Relaxed structures from a DFT study of interstitial H near the interface of Al2O3 on 4H-SiC(0001)

They can include metastable forms and reference structures, such as a clean host or a free molecule. Learned potentials proposed many of the starting structures, and made any amorphous part.

A periodic cell (Al100C150H9O162Si150, charge +1), relaxed in HSE06:
571
Lattice="10.6706 11.0892 0 -11.5242 11.0892 0 0.2194 0.2714 24.2736" pbc="T T T"
C -3.347 11.881 0.138
C 7.736 11.874 0.126
C -0.784 3.064 0.238
C -3.783 3.75 0.221
C -4.607 6.661 0.225
C -2.385 8.917 0.233
C -5.504 9.629 0.179
C 5.568 9.628 0.183
C -1.211 14.178 0.249
C -4.225 14.824 0.216
C -7.25 15.524 0.195
C 3.86 15.543 0.199
C -5.063 17.744 0.214
C -0.013 19.294 0.209
C 0.038 0.085 0.317
C -7.662 7.508 0.266
C 3.399 7.536 0.262
C 0.445 8.189 0.296
C -8.52 10.467 0.271
C 2.612 10.512 0.3
C -0.399 11.222 0.288
C -6.356 12.602 0.324
C 4.746 12.619 0.342
C -2.879 19.987 0.284
C 2.209 2.326 0.366
C 1.27 5.227 0.367
C -1.64 5.978 0.428
C 1.791 13.444 0.385
C 0.849 16.326 0.362
C -2.081 17.065 0.431
Si -2.503 2.506 0.804
Si -6.355 6.198 0.784
Si 4.719 6.198 0.76
Si -4.191 8.41 0.784
Si 6.869 8.395 0.805
Si -5.036 11.356 0.809
Si 6.044 11.351 0.817
Si -2.926 13.605 0.805
Si 0.455 1.827 0.902
Si -3.369 5.452 0.914
Si 1.706 7 0.903
Si -7.174 9.206 0.897
Si 3.909 9.218 0.917
Si -10.237 9.89 0.89
Si 0.873 9.931 0.854
Si -2.097 10.69 0.882
Si 8.983 10.668 0.875
Si 0.031 12.946 0.905
Si -5.923 14.353 0.862
Si 5.177 14.366 0.864
Si -3.811 16.534 0.894
Si 1.268 18.106 0.856
Si 2.625 4.043 0.996
Si -1.188 7.694 1.017
Si -8.04 12.152 0.984
Si 3.063 12.182 1.02
Si 2.203 15.158 1.015
Si -1.629 18.783 1.002
Si -0.404 4.731 1.06
Si -0.831 15.834 1.064
C -2.506 2.517 2.729
C -6.36 6.23 2.714
C 4.72 6.229 2.701
C -4.188 8.441 2.708
C 6.889 8.434 2.721
C -5.061 11.384 2.729
C 6.033 11.383 2.733
C -2.932 13.61 2.734
C 0.485 1.802 2.788
C 2.606 4.025 2.844
C -3.368 5.473 2.795
C 1.746 6.962 2.793
C -7.211 9.204 2.772
C 3.882 9.206 2.787
C -10.191 9.922 2.779
C 0.905 9.944 2.759
C -2.086 10.663 2.772
C 9.01 10.663 2.767
C -8.06 12.144 2.827
C 0.063 12.904 2.794
C -5.93 14.356 2.759
C 5.174 14.364 2.763
C -3.804 16.559 2.784
C 1.32 18.059 2.767
C -0.388 4.738 2.887
C -1.225 7.705 2.859
C 3.042 12.162 2.854
C 2.186 15.124 2.858
C -0.812 15.835 2.893
C -1.651 18.792 2.852
Si -1.236 1.298 3.399
Si -2.108 4.231 3.437
Si -5.082 4.999 3.397
Si 3.041 5.755 3.423
Si -2.944 7.206 3.418
Si 5.172 7.947 3.366
Si -5.912 7.952 3.357
Si -8.914 8.691 3.409
Si 2.175 8.699 3.408
Si -0.801 9.446 3.421
Si -3.788 10.162 3.386
Si 7.304 10.157 3.385
Si -6.758 10.91 3.413
Si 4.336 10.913 3.424
Si -9.774 11.643 3.421
Si 1.323 11.657 3.429
Si -1.659 12.394 3.4
Si -4.638 13.114 3.372
Si 6.457 13.114 3.373
Si -7.621 13.876 3.434
Si 3.482 13.889 3.45
Si -2.536 15.325 3.433
Si -5.517 16.087 3.385
Si 2.617 16.856 3.42
Si -3.376 18.29 3.408
Si -1.233 20.526 3.423
Si 0.904 3.509 3.465
Si 0.054 6.475 3.47
Si 0.478 14.608 3.472
Si -0.37 17.569 3.464
C -1.232 1.3 5.296
C 0.907 3.509 5.337
C -2.096 4.244 5.32
C -5.079 4.999 5.292
C 3.04 5.74 5.311
C 0.053 6.47 5.34
C -2.944 7.211 5.305
C 5.169 7.947 5.273
C -5.921 7.951 5.268
C -8.91 8.687 5.302
C 2.181 8.69 5.302
C -0.799 9.44 5.308
C -3.791 10.161 5.284
C 7.304 10.159 5.282
C -6.774 10.906 5.299
C 4.322 10.906 5.307
C -9.768 11.643 5.306
C 1.329 11.645 5.314
C -1.657 12.39 5.299
C -4.646 13.117 5.278
C 6.45 13.118 5.278
C -7.628 13.866 5.315
C 3.472 13.872 5.328
C 0.483 14.601 5.343
C -2.522 15.334 5.319
C -5.51 16.086 5.284
C 2.616 16.835 5.311
C -0.37 17.562 5.338
C -3.372 18.298 5.298
C -1.229 20.527 5.307
Si 0.476 1.781 5.935
Si 2.617 4.011 5.938
Si -0.382 4.74 5.946
Si -3.372 5.487 5.927
Si -6.348 6.234 5.925
Si 4.747 6.23 5.925
Si 1.761 6.966 5.944
Si -1.234 7.712 5.93
Si -4.223 8.443 5.923
Si 6.872 8.439 5.917
Si -7.2 9.18 5.921
Si 3.892 9.179 5.923
Si 0.906 9.92 5.937
Si -2.088 10.665 5.921
Si 9.007 10.662 5.918
Si -5.068 11.393 5.915
Si 6.028 11.392 5.917
Si -8.058 12.136 5.923
Si 3.039 12.139 5.93
Si 0.05 12.874 5.942
Si -2.948 13.61 5.927
Si 8.148 13.609 5.927
Si -5.915 14.359 5.916
Si 5.184 14.361 5.924
Si 2.191 15.106 5.944
Si -0.808 15.833 5.946
Si -3.801 16.575 5.921
Si 1.336 18.056 5.947
Si -1.662 18.798 5.926
Si 0.48 21.006 5.93
C 0.481 1.778 7.816
C 2.617 4.005 7.82
C -0.38 4.738 7.825
C -3.362 5.491 7.806
C 4.748 6.228 7.812
C 1.76 6.955 7.827
C -1.232 7.712 7.806
C -4.226 8.441 7.81
C 6.869 8.439 7.803
C -7.206 9.179 7.817
C 3.887 9.179 7.819
C 0.91 9.908 7.82
C -2.09 10.662 7.806
C 9.005 10.663 7.801
C -5.078 11.387 7.801
C 6.018 11.388 7.8
C -8.059 12.137 7.806
C 3.038 12.137 7.812
C 0.055 12.868 7.824
C -2.951 13.608 7.815
C 8.145 13.61 7.813
C -5.911 14.361 7.803
C 5.186 14.363 7.808
C 2.191 15.097 7.826
C -0.807 15.828 7.826
C -3.79 16.579 7.801
C 4.323 17.32 7.815
C 1.334 18.043 7.829
C -1.66 18.799 7.801
C 0.484 20.997 7.812
Si -0.814 3.003 8.431
Si -1.657 5.991 8.441
Si -2.52 8.936 8.439
Si 8.575 8.934 8.43
Si -8.486 10.418 8.449
Si -0.373 11.135 8.438
Si -3.384 11.88 8.44
Si 7.712 11.881 8.435
Si -6.347 12.631 8.421
Si 4.75 12.633 8.424
Si -9.332 13.368 8.441
Si 1.767 13.37 8.448
Si -1.24 14.094 8.436
Si -4.208 14.869 8.448
Si -7.195 15.589 8.432
Si 3.903 15.591 8.439
Si -2.086 17.078 8.438
Si -5.065 17.801 8.449
Si 0.047 19.271 8.445
Si -0.802 22.224 8.428
Si 1.331 5.228 8.455
Si -4.637 6.715 8.455
Si 3.465 7.454 8.453
Si 0.475 8.181 8.452
Si -5.501 9.666 8.462
Si 5.595 9.665 8.457
Si 2.61 10.418 8.456
Si 6.888 14.871 8.451
Si 0.902 16.317 8.459
Si 3.039 18.545 8.454
C -0.828 2.986 10.307
C -1.64 6.005 10.31
C -4.631 6.707 10.34
C 0.483 8.164 10.348
C -2.525 8.939 10.317
C 8.569 8.938 10.305
C -0.369 11.117 10.321
C -3.408 11.868 10.338
C 7.688 11.873 10.33
C -6.348 12.643 10.294
C 4.749 12.645 10.296
C -9.328 13.373 10.35
C -1.252 14.076 10.315
C -7.193 15.58 10.324
C 3.904 15.583 10.332
C -2.067 17.091 10.308
C -5.058 17.793 10.332
C 0.056 19.258 10.337
C -0.799 22.209 10.309
C 1.329 5.209 10.359
C 3.455 7.445 10.35
C -5.514 9.657 10.373
C 5.584 9.655 10.363
C -8.488 10.432 10.355
C 2.607 10.429 10.364
C 1.773 13.373 10.357
C -4.195 14.888 10.36
C 6.898 14.891 10.363
C 0.9 16.297 10.365
C 3.029 18.539 10.352
Si 0.472 1.764 10.892
Si 2.628 4.007 10.932
Si -0.408 4.725 10.927
Si 4.765 6.221 10.936
Si -2.098 10.655 10.905
Si 8.994 10.655 10.889
Si 0.049 12.853 10.899
Si -2.967 13.59 10.89
Si 8.126 13.594 10.887
Si -5.895 14.36 10.897
Si 5.2 14.36 10.91
Si 2.201 15.097 10.94
Si -0.839 15.816 10.939
Si 4.337 17.314 10.941
Si -1.668 18.813 10.941
Si 0.477 20.977 10.941
Si -3.31 5.543 11.024
Si 1.754 6.921 10.965
Si -1.241 7.723 10.956
Si -4.222 8.423 10.998
Si 6.874 8.42 10.99
Si -7.225 9.172 10.958
Si 3.876 9.167 10.954
Si 0.905 9.881 10.959
Si -5.125 11.385 10.983
Si 5.974 11.384 10.973
Si -8.038 12.164 10.953
Si 3.063 12.161 10.961
Si -3.738 16.632 11.022
Si 1.323 18.013 10.957
H 0.5 1.71 12.366
H 4.737 6.191 12.426
H 0.08 12.803 12.374
H 4.306 17.287 12.432
O -0.52 4.652 12.506
O -2.014 10.724 12.543
O 9.063 10.724 12.525
O -0.955 15.746 12.522
O 2.794 4.023 12.611
O 1.842 6.872 12.632
O -1.354 7.896 12.613
O -4.177 8.288 12.597
O 6.914 8.277 12.587
O -7.361 9.273 12.617
O 3.748 9.257 12.608
O 0.874 9.669 12.606
O -5.361 11.44 12.621
O 5.743 11.433 12.602
O -7.896 12.267 12.637
O 3.21 12.258 12.642
O -3.086 13.515 12.553
O 8.001 13.537 12.551
O -5.89 14.29 12.568
O 5.2 14.291 12.585
O 2.362 15.11 12.623
O 1.408 17.967 12.62
O -1.778 18.98 12.592
O 0.461 20.786 12.586
O -3.096 5.7 12.654
O -3.529 16.791 12.652
Al -2.977 7.41 13.539
Al 4.24 10.828 13.461
Al -6.887 10.859 13.475
Al -7.457 14.035 13.517
Al 3.627 14.018 13.536
Al -3.416 18.484 13.535
Al -1.744 4.082 13.626
Al 1.597 19.579 13.643
Al 2.012 8.48 13.674
Al -0.943 9.432 13.68
Al 9.117 12.124 13.733
Al -4.619 13.426 13.726
Al -2.162 15.162 13.653
Al -1.393 20.514 13.651
Al -1.962 12.114 13.754
Al 6.479 13.453 13.751
Al 2.547 5.409 13.922
Al 2.118 16.503 13.922
O -0.779 2.599 14.105
O -1.193 13.682 14.123
O -0.643 11.095 14.445
O 10.417 11.087 14.419
O -3.352 3.765 14.591
O -2.385 8.887 14.639
O -8.396 10.13 14.619
O 2.703 10.102 14.606
O -3.569 12.1 14.603
O 7.517 12.108 14.589
O -6.37 13.076 14.62
O 4.723 13.064 14.636
O -3.786 14.833 14.56
O -2.816 19.933 14.603
O 3.945 4.396 14.7
O 2.852 7.069 14.748
O 3.5 15.485 14.724
O 2.432 18.165 14.718
O 0.051 19.883 14.738
O 0.461 8.784 14.797
O 1.263 4.512 14.93
Al -10.074 10.976 14.88
Al 1.058 10.979 14.922
O -9.576 12.679 14.947
O 1.576 12.687 14.944
O -1.329 5.226 14.99
Al 0.285 13.847 15.04
O 0.84 15.602 14.95
Al 0.671 2.759 15.063
O 5.13 10.479 15.127
O -1.765 16.273 15.065
O -3.486 6.812 15.215
O -6.025 10.584 15.228
O -3.91 17.864 15.229
Al -3.108 5.145 15.696
Al -3.59 16.177 15.7
Al -4.411 11.214 15.812
Al 6.683 11.161 15.764
Al 0.13 5.453 15.939
Al -0.287 16.533 15.97
Al -7.354 9.65 16.112
Al 3.811 9.596 16.052
Al -3.015 8.363 16.202
Al -6.774 12.412 16.201
Al 4.316 12.447 16.228
Al -3.385 19.411 16.196
Al -7.07 15.414 16.38
Al 3.996 15.476 16.41
Al 2.833 7.131 16.509
Al 2.381 18.244 16.471
Al -0.085 19.674 16.531
O -0.255 2.352 16.614
O 0.934 6.86 16.634
Al 0.363 8.576 16.607
O -10.644 10.583 16.644
O -0.561 13.463 16.618
O 0.522 17.961 16.58
O 0.555 10.618 16.705
O -6.626 8.03 16.814
O 7.389 9.963 16.835
O -5.297 15.427 16.755
O 5.776 15.482 16.759
O 4.516 8.026 16.857
O -8.853 8.877 16.876
O 2.281 8.85 16.856
O -3.743 10.007 16.896
O -5.128 12.478 16.918
O 5.98 12.461 16.892
O 3.477 11.1 17.012
O -7.739 11.169 17.08
O -7.507 13.804 17.085
O 3.625 13.848 17.134
O -1.818 19.465 17.125
O 3.269 5.471 17.222
O -2.121 5.154 17.27
O -1.47 8.309 17.261
O -2.696 16.034 17.311
O 2.797 16.618 17.266
Al 0.054 0.878 17.506
O 0.4 4.596 17.536
Al -0.135 12.087 17.619
O -0.103 15.784 17.648
Al -1.077 3.584 17.737
O -3.863 7.45 17.67
Al -4.669 14.033 17.739
Al 6.366 14.055 17.684
Al -1.479 14.604 17.744
O -4.244 18.477 17.714
Al -9.316 10.399 17.898
Al 1.969 10.376 17.871
Al -2.358 6.627 18.243
Al -5.523 7.76 18.186
Al 5.652 7.845 18.217
O -2.984 13.684 18.176
O 8.035 13.861 18.151
Al 1.948 4.911 18.311
O 9.304 11.363 18.401
O -9.858 12.122 18.384
O 1.48 12.107 18.423
Al 1.436 16.241 18.433
Al -3.021 17.38 18.373
O -1.445 11.187 18.465
Al -8.28 13.001 18.47
Al 7.393 10.394 18.628
Al 2.86 13.205 18.59
O 0.526 8.938 18.683
Al -4.038 10.256 18.686
O 0.101 20.081 18.698
Al -1.242 9.438 18.919
O -5.609 9.454 18.875
O 5.725 9.539 18.887
Al -1.629 19.797 18.926
O 2.406 3.381 19.16
O -0.786 13.563 19.152
O 1.932 14.625 19.212
O -0.514 2.674 19.268
O 2.937 9.967 19.276
O -8.487 10.018 19.381
Al -2.362 12.49 19.437
Al 8.646 12.68 19.436
O -5.431 14.527 19.374
O 5.697 14.589 19.357
O -1.743 18.074 19.372
O -5.811 6.476 19.51
O -1.027 6.896 19.477
O -4.14 11.829 19.546
O -6.945 12.211 19.492
O 4.198 12.34 19.5
O -3.075 5.642 19.617
O 1.66 6.057 19.621
O 5.227 6.547 19.552
O -2.928 9.195 19.553
O 8.318 9.246 19.603
Al 4.524 10.583 19.631
O 6.908 11.94 19.587
Al -6.845 10.402 19.707
O 1.273 17.52 19.708
Al 0.65 7.514 19.779
H 2.842 9.055 19.756
O -3.569 16.544 19.805
Al -4.69 5.158 19.895
Al 1.367 19.485 19.874
Al -5.24 16.204 19.994
Al 1.016 2.75 20.09
Al 0.595 13.884 20.169
Al -5.618 13.091 20.464
Al 5.511 13.203 20.471
O -7.648 8.199 20.564
O 2.876 8.11 20.728
Al -1.874 6.089 20.835
O -0.912 9.671 20.774
Al -2.184 17.301 20.957
Al -6.677 6.933 21.101
Al 4.218 7.045 21.062
O -1.804 12.156 21.14
O -10.011 12.402 21.064
O 1.206 12.47 21.096
O -1.281 20.752 21.095
O 0.748 4.073 21.244
O 9.18 12.233 21.2
O 0.208 15.252 21.193
Al -2.518 9.152 21.384
Al 8.518 9.17 21.437
O 4.462 10.26 21.383
Al 1.02 16.9 21.442
Al 1.636 5.681 21.47
O -6.563 10.335 21.464
Al 10.71 11.339 21.54
O 3.454 5.475 21.636
O 0.399 7.136 21.559
Al -0.111 11.162 21.576
O -7.077 13.623 21.627
O 4.051 13.722 21.634
O 2.985 16.6 21.629
O 0.981 20.036 21.573
O -2.719 7.344 21.72
O -0.587 17.907 21.727
O -3.331 18.465 21.68
O -4.585 5.171 21.75
O -5.299 7.894 21.823
O -4.27 13.374 21.768
O 6.806 13.445 21.793
O -5.173 16.179 21.828
O 5.606 7.875 21.859
O 7.234 10.338 21.944
O -1.811 4.659 21.961
O 1.152 9.814 21.96
O -3.747 10.319 21.972
O -2.314 15.742 22.012
Al -8.053 9.331 22.069
Al 2.874 9.451 22.062
Al -8.537 12.534 22.135
Al 2.66 12.608 22.162
Al -3.114 12.001 22.378
Al 7.822 12.007 22.386
Al -3.448 3.952 22.54
Al -5.295 9.614 22.487
Al 5.696 9.597 22.491
Al -3.903 15 22.519
Al -0.474 19.601 22.529
Al -4.181 6.798 22.576
Al -7.493 15.143 22.636
Al -4.74 17.86 22.551
Al -0.22 4.117 22.746
Al 0.117 8.562 22.687
Al 3.518 15.212 22.65
Al -0.71 15.28 22.755
O -8.361 10.954 23.04
O -7.495 8.036 23.115
O 3.419 8.131 23.133
O -1.642 9.13 23.099
O 2.948 11.105 23.113
O 2.625 2.83 23.186
O 1.15 5.298 23.226
O -11.17 11.482 23.182
O -0.396 11.712 23.18
O 2.207 13.959 23.207
O 0.771 16.358 23.224
O -2.224 20.184 23.164
H -6.149 12.863 23.504
H 4.933 12.889 23.523
H -1.378 6.292 23.611
H -1.796 17.386 23.617
